Calculated properties

According to rev-vdW-DF2, solid Ti(C9H16NO2)2(NEt2)2 (C9H16NO2 has SMILES COCCCN=C(C)C=C(C)[O-]) (molecular solid, C2/c, 2 f.u. per primitive cell, assumed isostructural with the zirconium analogue) has an average Ti-O bond distance of 1.970 Å, an average Ti-N bond distance of 2.118 Å, a closest intermolecular H···H contact of 2.16 Å, a closest approach of carbon and hydrogen atoms in different molecules of 2.78 Å and a closest approach of oxygen and hydrogen atoms in different molecules of 2.64 Å.